GaEt3 adsorbed on fluorinated β-Ga2O3(010), with 2.9 terminal F and 8.7 bridging F per nm² (adsorbed as the whole molecule, 0.73 per square nanometre) was studied in RPBE-D3//r²SCAN+rVV10 (remark: not checked against measurements; the surface is metastable, as it has a lower form; at best metastable, as a reacted form is lower in r2SCAN+rVV10), where its adsorption energy (negative if bound) equals -0.81 eV.
Within harmonic transition-state theory on RPBE//rev-vdW-DF2, SiH3N(CH3)2* → SiH2N(CH3)2* + H* on TaSi2(10-12), Si-terminated, 7.9 CH3 nm⁻² precoverage (periodic surface cell of 1.53 square nanometres) (remark: the surface itself rearranges; an adsorbed state may be short-lived; it may split as it lands; the layer has a lower arrangement that the search missed; may be too fast, as any rise to the separated fragments isn't counted; the reactant is unbound in this method, so this means little) is found to have a log10 of the forward rate constant in s⁻¹ (200 °C) of -13.3, a log10 of the forward rate constant in s⁻¹ (300 °C) of -9.3 and a log10 of the forward rate constant in s⁻¹ (400 °C) of -6.6.
An N atom (bonded to 3 Si at 1.72 to 1.76 Å; 2.7 Å from the defect's centre; 0.3 Å into the amorphous SiO2 from the interface) at a regular Si-Si bond with added NH (charge 0; 0.8 Å into the Si from the interface) in a stack of nitrided SiO2 on Si(001) was studied in r²SCAN ΔSCF on HSE06 geometries (remark: atoms' shifts narrowly missed their lab check; one small model of the interface), where its core-level N 1s binding energy (from the valence band maximum of Si, calibrated to one measured line) equals 397.25 eV.
An O atom (bonded to 1 H at 0.97 Å, 2 Zn at 1.99 to 2.05 Å and 1 In at 2.22 Å; bonded to the added H; 6.7 Å into the amorphous InGaZn4O7 from the other interface) at interstitial H (charge +1; 6.9 Å into the amorphous InGaZn4O7 from the interface) in a stack of amorphous InGaZn4O7 capped with amorphous Al2O3 was studied in HSE06 ΔSCF (remark: atoms' shifts narrowly missed their lab check; one small model of the interface; atoms move off their sites), where its core-level O 1s binding-energy shift (relative to the same atom without the defect) equals 1.99 eV.
the aqueous Ge(SiH3)3-SiH3 + HF + H3O⁺ reaction (Ge–Si cleavage, SiGe cluster model) (3 more waters included explicitly, 1 mol dm⁻³ etchant with its components already associated, proceeds directly with no adduct) was studied in ωB97M-V/C-PCM//B3LYP-D4 (remark: this method missed its lab check; a lower path may exist; ωB97M-V's barriers for Ge and SiGe are far above those from measured etch rates), where its Gibbs energy barrier at 25 °C (largest rise from the reactants or any minimum reached first) equals 197.1 kJ/mol and its log10 of the Eyring rate per bond in s⁻¹ (25 °C, 1 mol/L of preassociated etchant) equals -21.7.
Within HSE06-D3(BJ)//r²SCAN+rVV10, the etch step (*N)(*O)2Si(NH2) + HF(g) → (*N)(*O)2SiF + NH3(g) (HF replacing NH2) on amorphous Si2N2O with 1.7 × 10¹⁴ NH2/cm², 3.4 × 10¹⁴ OH/cm² and 3.4 × 10¹⁴ NH/cm² (at the silicon atom that originally has 1.63 and 1.64 Å Si-O bonds and 1.71 and 1.72 Å Si-N bonds, losing the 1.71 Å bond, 1.18 nm² per cell) (remark: not checked against measurements; one patch of a glass that a learned potential made; one site of one small amorphous model; the surface is metastable, as it has a lower form) is found to have an adsorption energy before reaction (negative if bound) of -0.92 eV.
The C primary knock-on atom (PKA) in silicon carbide (P6_3mc) (4H, one of the symmetry-inequivalent sites, CN = 4 (Si), 192-atom box, 0 K, E_PKA = 22.6 eV, directed away from a NN ~3° off the bond line, 68° to the closest NN direction, 112° to c, impact parameter b = 1.6 Å for Si at 3.2 Å downrange, single run) was studied in r²SCAN molecular dynamics, where its time of the highest potential energy equals 71.0 fs, its distance of the struck atom from its site (at the highest potential energy) equals 4.94 Å, its closest C-C approach in the cell equals 1.24 Å, its closest C-Si approach in the cell equals 1.60 Å and its closest Si-Si approach in the cell equals 2.40 Å.
the reaction SiHC(CH3)(NCH3)2* → Me-amd* + SiH* on Ni/Si-terminated NiSi(010) (axes b < a < c) (Me-amd: N,N'-dimethylacetamidinate) was studied in optB88-vdW//rev-vdW-DF2 (remark: not checked against measurements), where its reaction energy (each species adsorbed separately) equals -0.99 eV.
Substitutional Y on the Hf site adjacent to substitutional C on the O site (Y_Hf–C_O) in ordered Hf0.5Zr0.5O2 (Pc) (polar orthorhombic phase, Hf and Zr in alternate (001) planes, charge -1, at a 4-fold site of O, C1 symmetry, atom: the defect's C, with 1 O, 2 Zr, 1 Hf and 1 Y as neighbours) was studied in r²SCAN, where its on-site force constant (stiffest axis, with all other atoms held) equals 28.4 eV/Å², its on-site force constant (middle axis, with all other atoms held) equals 15.2 eV/Å² and its on-site force constant (softest axis, with all other atoms held) equals 12.3 eV/Å².
Within LC-ωPBE-D3(BJ)/SMD//B3LYP-D4, the aqueous oxidation of the Si-Si bond of Si(OH)3-SiH2CH3 (a cluster model of carbon-doped silicon) by H2O2 (multistep oxidation in 1 M etchant with 3 extra explicit solvent waters) (remark: this method missed its lab check; the change with temperature is unreliable) is found to have a log10 of the Eyring rate per bond in s⁻¹ (80 °C, 1 mol/L of etchant) of -7.5.
Within PBEsol on r²SCAN geometries, Fe migration by the vacancy mechanism in NbSi2 (P6222) (on Nb's site, paired with a vacancy of Nb) is found to have a magnetic moment of Fe (in the lowest state) of 0 μB.
Within RPBE//rev-vdW-DF2, NH3 on the (0001) surface of ruthenium precovered with 6.9 CH3 species per nm² (periodic surface cell of 1.02 square nanometres) (remark: the same calculation in rev-vdW-DF2 missed its lab check on clean surfaces) is found to have an adsorption energy (negative if bound) of -0.14 eV and a change in adsorption energy from the clean surface (positive if weaker) of 0.50 eV.
Within r²SCAN+rVV10 on rev-vdW-DF2 geometries, an ordered monolayer of the thiol C11H22S (R-SH → RS* + H*, R = undec-10-enyl, H* on a surface anion) on bare wurtzite ZnO(10-10) (remark: not checked against measurements; a small difference, which magnifies errors) is found to have a reaction energy per added molecule (on going from 2.98 to 3.98 per nm², negative if favourable) of -2.5 eV and a reaction energy per added molecule (on going from 3.98 to 4.47 per nm², negative if favourable) of -1.9 eV.
Within DD-r²SCAN, a La-site vacancy adjacent to substitutional Hf on the Al site (V_La–Hf_Al) in rhombohedral lanthanum aluminum oxide (global-minimum configuration found for each charge state) (remark: rough, as the host's stress is far from linear; the supercell may bias an open shell's anisotropy; not checked against measurements) is found to have a lowest principal value of the elastic dipole (positive if it expands the crystal) (charge -1, Fermi level at the valence band top) of 8.2 eV, a middle principal value of the elastic dipole (positive if it expands the crystal) (charge -1, Fermi level at the valence band top) of 24.1 eV and a highest principal value of the elastic dipole (positive if it expands the crystal) (charge -1, Fermi level at the valence band top) of 25.2 eV.
A S-site vacancy adjacent to substitutional Nb on the W site (V_S–Nb_W) in 2H-tungsten disulphide (2H polytype, at the measured lattice, charge -1, atom: W with 5 S at 2.37 to 2.40 Å and 1 Nb at 3.05 Å, 2.4 Å from the defect) was studied in HSE06 ΔSCF on r²SCAN geometries (remark: such values missed their lab check, which had only other elements), where its core-level W 4f binding-energy shift (relative to the perfect crystal) equals -0.70 eV.
Within rev-vdW-DF2, the reaction Ni(iPr-dad)2(g) + 2 (CH3)3CNH2(g) → Ni(s) + 6 CH3CH(CH3)NCH2(g) (iPr-dad: 1,4-diisopropyl-1,4-diazabutadiene) (remark: this method missed its lab check, putting depositions too far uphill) is found to have an electronic reaction energy of 4.09 eV, a reaction free energy with each gas at 1 bar (200 °C) of 0.89 eV, a reaction free energy with each gas at 1 bar (300 °C) of 0.30 eV and a reaction free energy with each gas at 1 bar (400 °C) of -0.28 eV.
Within r²SCAN+rVV10, the band of the skeletal bend at N bonded to two C and two Ir (mixed with the rock of CH3 bonded to N; the highest in wavenumber of 3 such; one mode per cell) at the reacting site after the step Ti(NMe2)4 → Ti(NMe2)3* + NMe2* on bare Ir(111) (1.0 nm² cell) (remark: the product may have lower forms) is found to have a share of the named motion in the band of 51 %.
Within DLPNO-CCSD(T)/CBS//B3LYP-D4 plus ωB97M-V/SMD solvation with no outer waters and a literature proton hydration energy, the aqueous equilibrium [Pd(C2H3O2)(H2O)3]⁺ ⇌ [Pd(C2H3O2)(OH)(H2O)2] + H⁺ (ligand, in any protonation state: acetate) (remark: the same calculation in ωB97M-V/SMD missed its lab check; the method's mean absolute error on like measurements is 4.4 log units) is found to have a pKa at 25 °C of 2.7.
The reaction Se-Se + HCl → Se-Cl + H-Se of one molecule with one Se-Se bond in non-crystalline GeSe2 (at one 2.35 Å bond picked as typical, with the attacked Se bonded to 1 Se and 1 Ge, and the leaving Se to 1 Se and 1 Ge at an angle of 99° to the bond, at the transition state) was studied in r²SCAN+rVV10 (remark: a learned potential made the glass; other bonds change too), where its distance from the attacked Se to the leaving Se equals 3.54 Å, its distance from the attacked Se to the molecule's Cl equals 3.18 Å, its distance from the molecule's Cl to the transferred H equals 1.46 Å and its distance from the leaving Se to the transferred H equals 1.88 Å.
Within r²SCAN, hafnium (P6_3/mmc) (tensile axis ∥ [10-10], all other σ_ij = 0) (remark: past the first instability in r2SCAN) is found to have a shortest Hf-Hf distance (among the unstrained crystal's neighbours, at the highest stress) of 3.05 Å and a longest Hf-Hf distance (among the unstrained crystal's neighbours, at the highest stress) of 3.72 Å.
An O atom (bonded to 1 In, 1 Ga and 1 Zn; 2.73 Å from the defect) at an O vacancy with one H 2.2 Å away (charge -1; as H on metal; the missing O was bonded to 2 Ga and 1 Zn; the metals nearest to the vacant site are Ga at 1.6 Å, Zn at 1.7 Å, Ga at 2.7 Å, Zn at 3.1 Å and Zn at 3.2 Å) in a-InGaZnO (In:Ga:Zn = 1:1:2) was studied in LAK on r²SCAN geometries (remark: such values missed their lab check; a learned potential made the glass; metals trap two of the electrons, and in HSE06 such forms are almost never as stable as charge +1; includes a lasting rearrangement of the glass), where its quadrupole coupling C_Q of ¹⁷O equals 5.17 MHz.
Li migration by the vacancy mechanism in HfB2 (P6/mmm) (on Hf's site, paired with a vacancy of Hf) was studied in optB86b-vdW on r²SCAN geometries (remark: not checked against measurements; activation energies built on it missed their lab check), where its migration barrier (within the (001) plane) equals 4.86 eV, its upper bound on the migration barrier (in all three dimensions) equals 8.76 eV and its top of the highest hop in which the guest moves (above the lowest guest-vacancy pair) equals 1.45 eV.
Within r²SCAN, cleavage along the (001) plane of niobium phosphide (I4_1md) (NbAs-type, cleaved between atomic layers 1.91 Å apart to give Nb- and P-terminated surfaces) (remark: r2SCAN probably overstates the clean faces' magnetism) is found to have a traction (at a rigid opening of 1.4 Å) of 16.9 GPa, a traction (at a rigid opening of 1.9 Å) of 8.87 GPa, a traction (at a rigid opening of 2.6 Å) of 3.04 GPa and a traction (at a rigid opening of 3.6 Å) of 0.75 GPa.
SiCH3* → CH3* + Si* on the Ni-terminated (100) surface of δ-Ni2Si (b < a < c setting) with 2.9 PF3/nm² preadsorbed (periodic surface cell of 1.05 square nanometres) was studied in r²SCAN+rVV10//rev-vdW-DF2 (remark: the same calculation in rev-vdW-DF2 missed its lab check on clean surfaces' barriers), where its activation barrier from the adsorbed reactant equals 1.40 eV, its reverse activation barrier from the separately adsorbed products equals 1.00 eV and its energy of the transition state less that on the clean surface, both relative to the gas equals 0.30 eV.